First-principles data

## SnSr₄Si₂GeO₁₂ [P1]
PBEsol results
electron band mass: 0.56 mₑ

## K2SnMg2Te4 [C2/m]
MS1 results
remark: doubtful
electron band mass: 0.57 mₑ